First-principles data

linear response in PBEsol predicts that BaAg3AlSi [P-6m2] has an electron-phonon coupling constant λ of 0.91. r2SCAN+rVV10 gives InTaN2 [I-42d] a calculated density of 7.35 g/cm3, an E_compound − E_competing phases of 333 meV per atom and a cohesion energy of 5.71 eV/atom. DFT-HSE06 predicts that CsBaP [Pnma] has a theoretical electronic band gap of 1.97 eV. DFT-r2SCAN predicts that Sc7O6N [R-3] has a magnetization M of 0.00 μB/atom. DFT-r2SCAN predicts that Ti3NbMo2C6 [C2/m] has a calculated density of 6.69 g/cm3, an E_compound − E_competing phases of 79 meV per atom, a cohesion energy of 7.07 eV/atom and a Fermi-level density of states of 0.36 per eV per atom. r2SCAN+rVV10 gives ScSbO3 [R-3] a calculated density of 4.44 g/cm3, an E_compound − E_competing phases of 52 meV per atom and a cohesion energy of 5.74 eV/atom. DFT-HSE06 gives MgMnB4 [Pbam] a theoretical direct gap E_g^dir of 0.99 eV, a calculated density of 3.89 g/cm3 and an E_compound − E_competing phases of 38 meV per atom. DFT-HSE06 gives TbY3O6 [Ia-3] a calculated density of 5.80 g/cm3 and an E_compound − E_competing phases of 3 meV per atom. rev-vdW-DF2 gives BaCa2Bi3 [Cmcm] a calculated density of 6.22 g/cm3, an E_compound − E_competing phases of 63 meV per atom and a Fermi-level density of states of 0.39 per eV per atom. DFT-r2SCAN predicts that the (2-1-13) Ba8Bi10O27 surface [R-3] (remark: perhaps lowered by a distortion) has a specific surface energy of 0.45 J/m2. rev-vdW-DF2 gives Cs2KSbF6 [I4/m] a theoretical electronic band gap of 4.23 eV. DFT-r2SCAN predicts that TiW3P4 [P-6m2] has a calculated density of 9.48 g/cm3, an E_compound − E_competing phases of 1083 meV per atom, a cohesion energy of 4.84 eV/atom and a Fermi-level density of states of 0.53 per eV per atom. DFT-r2SCAN predicts that YTcRu [Ima2] has a 300 K resistivity of 8-nm-wide square nanowires calculated with the r²SCAN functional of 54.4 μΩ-cm. DFT-HSE06 predicts that Cu2AlRhO4 [P-3m1] has a band strength A of the most intense infrared absorption with the HSE06 hybrid functional of 1523 km/mol per formula unit, a summed intensity of all IR-active modes per unit volume with the HSE06 hybrid functional of 51.97 km/mol per Å³, a strongest IR line intensity normalized to the sum of all IR intensities, calculated with HSE06 of 34 % and a highest Γ-point phonon frequency without LO–TO splitting (HSE06) of 774 cm^-1. HSE06+D3 predicts that TmLuO3 [R-3] (remark: 4f moments left out) has a magnetization M of 0.00 μB/atom. r2SCAN+rVV10 gives PtCuBe2 [Fm-3m] a calculated density of 10.95 g/cm3, an E_compound − E_competing phases of 12 meV per atom, a cohesion energy of 4.97 eV/atom and a Fermi-level density of states of 0.29 per eV per atom. an independent-particle absorption spectrum (r2SCAN+rVV10, shifted to HSE06's gap) gives MoI3 [Pmmn] a theoretical offset of the absorption edge above E_g of 0.16 eV, an optical anisotropy Δn (589 nm) of 0.440 and a RI at 589 nm of 2.69. r2SCAN0 predicts that Rb2PbF6 [P-3m1] has a theoretical electronic band gap of 7.15 eV. DFT-r2SCAN gives Sc2CuGa8 [P4/mmm] a root-mean-square Fermi speed ⟨v_F²⟩^(1/2) of 7.39 10⁵ m/s, a plasma energy along the a direction of 5.84 eV, a Drude plasma frequency for E ∥ b of 5.84 eV and a plasma energy along the c direction of 4.21 eV. DFT-HSE06 predicts that BiNiO3 [P-1] (temperature: 300) (remark: without scattering by spins) has a lattice contribution to the thermal conductivity at 300 K, maximum over all directions (Boltzmann transport, HSE06) of 3.02 W/m·K, a direction-averaged LTC in the isotopically pure limit at 300 K (phonon BTE at the HSE06 level) of 2.39 W/m·K, an aa component of the lattice thermal conductivity tensor at 300 K (phonon Boltzmann equation, DFT-HSE06) of 2.80 W/m·K, a HSE06 phonon thermal conductivity in the b direction at 300 K from Boltzmann transport theory of 2.11 W/m·K and a κ_L,c (300 K, BTE, HSE06) of 2.23 W/m·K. r2SCAN+rVV10 predicts that the (001) surface of La4As3 [I4/mmm] has a specific surface energy of 0.82 J/m2. r2SCAN+U predicts that Mg20CoO21 [P-3m1] has a bulk modulus B_0 of 168 GPa. r2SCAN+rVV10 gives MgGe2Sb2Se2 [R-3m] a magnetization M of 0.00 μB/atom. r2SCAN+rVV10 with independent particles and HSE06's gap, where absorption reaches 1 per μm gives SiTeSe [C2/m] (remark: by direct transitions alone, 0.66 eV above the indirect gap) a photon energy at α = 1 × 10⁴ cm⁻¹ of 2.16 eV. r2SCAN+rVV10 predicts that MgAlAsSe [R3m] has a formation energy per atom of -0.97 eV/atom. r2SCAN+rVV10 gives TmTh2Pt2AgSn3 [Imm2] (remark: 4f moments left out) a magnetization M of 0.00 μB/atom. DFT-r2SCAN gives Ta6O [C2/m] a modulus of rigidity (G) of 85 GPa and an elastic modulus of 227 GPa. DD-r2SCANH predicts that MgAl2SiN4 [I-42m] has a difference between the lowest direct and fundamental band gaps (E_dir − E_g) in DD-r2SCANH of 0.21 eV. DFT-HSE06 gives Be2H2Se [I-42d] (temperature: 300, grain: 20) a κ_L,c (300 K, BTE, HSE06) of 29.86 W/m·K. DFT-r2SCAN gives the (1 0 1) ZrCu surface [P4/nmm] a specific surface energy of 1.98 J/m2. DFT-HSE06 gives Ge2ON2 [Cmc21] a theoretical electronic band gap of 4.43 eV. r2SCAN+rVV10 predicts that PbSe4 [P212121] has a modulus of rigidity (G) of 12 GPa and an elastic modulus of 29 GPa.